According to PBE, rhombohedral ordered Sc0.25Al0.25Ga0.5N [R3m, No. 160] has a hole conductivity effective mass (directional harmonic mean) of 0.685 m₀.